| Compound | System | Method | Remark | IR band intensity per simulation cell (electric field along the surface normal) [km/mol] |
|---|---|---|---|---|
| β-Si3N4(0001) (NH2: 6.0 nm⁻², NH: 6.0 nm⁻²) | band of the umbrella of SiH3 bonded to N (mixed with the antisymmetric deformation of SiH3 bonded to N; one mode per cell) at the reacting site after the step N-H* + SiH3(NiPr2) → N-SiH3* + HNiPr2, lateral cell size 1.5 nm² | rev-vdW-DF2 | not checked against measurements; the product may have lower forms | 18 |
| α-cristobalite SiO2(101) surface with 4.9 single silanol groups per nm² | band of the O-H stretch of weakly hydrogen-bonded OH bonded to Si (the higher in wavenumber of 2 such; one mode per cell) at the reacting site before the step O-MoCl4* + H2O → O-MoCl3(OH)* + HCl (earlier: MoCl5 binds at O-H and loses Cl as HCl), lateral cell size 1.6 nm² | r2SCAN+rVV10 | not checked against measurements | 9.3 |
| fully OH-passivated Si(111) (one group on each first-layer atom) | band of the O-H stretch of OH bonded to Si (9 modes per cell), lateral cell size 1.2 nm² | rev-vdW-DF2 | not checked against measurements; an idealized termination | 120 |